Calculations on barium yttrium oxide (Pnma, no. 62) with PBE0 yield a computed least direct gap of 5.60 eV, a density of 5.81 g/cm³ and an energy above competing phases of -21 meV/atom.